DFT results

[DFT-r2SCAN] La4Fe6O15 (Cm): net moment = 0.00 μB per atom
[DFT-r2SCAN] tetragonal MnThSiN (No. 129): theoretical band gap = 0.00 eV